DFT results

PET-OMat-S (machine-learned potential) gives In5Ga3Al2As10 (Pm) a formation energy per atom of -0.29 eV/atom.
SevenNet-l3i5 (machine-learned potential) predicts that Cd_Bi in BiTaN2S (P-6m2) (substitution level 1/6) has an energy of substitution of -0.38 eV.
SevenNet-0 (machine-learned potential) predicts that delafossite CuYO2 (R-3m) has an average volume per atom of 15.8 Å^3/atom.
DFT (PBEsol) gives cubic boron monophosphide (110) (6.4-Å-thick slab) a γ_surf of 2.19 J/m².
AM05 gives Si7Ge (R3) a computed band gap of 0.00 eV.
DFT (r2SCAN) predicts that v_N^× (next to 6 Sc) in Y2Sc2InN5 (R-3m) (simulation box of 30 atoms) has a mean outward displacement of first-shell atoms from the defect site of 0.119 angstrom and a maximum host-atom displacement Δr_max of 0.122 angstrom.
DFT (PBEsol) predicts that TiTaRu2 (P4/mmm) (remark: doubtful: it includes the strain energy of another functional's geometry) has a formation energy per atom of -0.51 eV/atom.
RPBE predicts that Cu4In3Sn (Pmm2) (remark: doubtful: it includes the strain energy of another functional's geometry) has a formation energy per atom of 0.03 eV/atom.